First-principles data

Task: estimate the HSE06 result for a freestanding sheet of BiSbSe3 (remark: doubtful).
Answer: electron affinity 5.01 eV

Q: What does PBEsol give for a freestanding sheet of germanium selenide (GeSe) (in-plane strain: +2%, biaxial)?
A: The electron affinity is 3.57 eV.

Q: What does HSE06 give for a freestanding sheet of GeSSe (remark: doubtful: the step to a band edge, which was taken from another method's bands, may not hold here)?
A: The electron affinity is 5.55 eV.

Task: estimate the HSE06@PBE result for a freestanding sheet of HfS2Se6Sn3.
Answer: electron affinity 5.63 eV

Task: estimate the WC result for a freestanding sheet of ordered W0.5Mo0.5Se2.
Answer: electron affinity 3.69 eV

Task: estimate the MS2 result for a freestanding sheet of InSbSe3 (with the lattice vectors of BiSbSe3) (remark: doubtful).
Answer: electron affinity 4.72 eV

Q: What does LAK give for a freestanding sheet of GaIn5Se4Te2 (in-plane strain: +1.5%, biaxial) (remark: doubtful)?
A: The electron affinity is 4.20 eV.

Task: estimate the HSE06@PBE result for a sheet of WS2 (on the lattice of WSe2).
Answer: electron affinity 4.26 eV

Task: estimate the RPBE result for a sheet of VTe2.
Answer: electron affinity 4.67 eV

Task: estimate the PBE result for a freestanding sheet of zirconium diselenide (ZrSe2) (uniaxial strain of +2.4% parallel to the shortest primitive vector).
Answer: electron affinity 5.11 eV

Q: What does HSE06+D3(BJ) give for a freestanding sheet of ClCuTe2 (in-plane strain: +1.2%, biaxial)?
A: The electron affinity is 3.98 eV.

Task: estimate the revPBE result for a freestanding sheet of BiSbTe3.
Answer: electron affinity 4.28 eV

Q: What does PBE give for a sheet of Sb2Te3?
A: The electron affinity is 4.18 eV.

Q: What does r2SCAN give for a freestanding sheet of yttrium chloride (YCl3)?
A: The electron affinity is 3.17 eV.

Q: What does PBEsol give for a freestanding sheet of bismuth selenide (Bi2Se3)?
A: The electron affinity is 4.51 eV.

Task: estimate the rSCAN result for a freestanding sheet of Bi2InSbTe6 (remark: doubtful).
Answer: electron affinity 4.63 eV

Q: What does LDA give for a freestanding sheet of ordered MoS1.5Se0.5 (in-plane strain: +2.4%, biaxial) (remark: doubtful)?
A: The electron affinity is 5.07 eV.

Q: What does r2SCAN give for a freestanding sheet of arsenic triselenide (As2Se3) (remark: doubtful: it relaxed to a cell whose proportions differ from the given one's by over 8%)?
A: The electron affinity is 3.60 eV.

Task: estimate the LDA result for a freestanding sheet of Sb2SeTe2 (in-plane strain: +1.5%, biaxial) (remark: doubtful).
Answer: electron affinity 5.07 eV

Q: What does LDA give for a freestanding sheet of AlAs2Br2Nb (in-plane strain: -1.6%, biaxial) (remark: doubtful)?
A: The electron affinity is 5.06 eV.

Q: What does PW91 give for a freestanding sheet of Ga3In3SSe2Te3 (remark: doubtful)?
A: The electron affinity is 4.49 eV.

Task: estimate the r2SCAN result for a freestanding sheet of GeSSb2Te3 (uniaxial strain of +3% in the sheet plane, transverse to the shortest primitive vector) (remark: doubtful).
Answer: electron affinity 4.71 eV

Q: What does PBE0@PBE give for a freestanding sheet of ordered WS1.5Se0.5 (remark: doubtful)?
A: The electron affinity is 2.83 eV.

Q: What does HSE06 give for a freestanding sheet of molybdenum diselenide (MoSe2)?
A: The electron affinity is 3.77 eV.